formula	space group	theory	bulk modulus K [GPa]
NiV2O6	C2/m	r²SCAN+U	65
orthorhombic IrAuAg2S4	Pbam, no. 55	r2SCAN	72
tetragonal Ga3CuP2Se2	P-4m2, no. 115	r2SCAN	78
Ba2TiO4	P21/c	r2SCAN	70
tetragonal InIr5Lu2B2	P4/mbm, no. 127	PBEsol	225
tetragonal ZnCuLi4Si2	I-42d, no. 122	r2SCAN	67
tetragonal Sn3Li8Na4Sb	I4/mmm, no. 139	r2SCAN	28
Li2ZnGeO4	Pmn21	PBEsol	91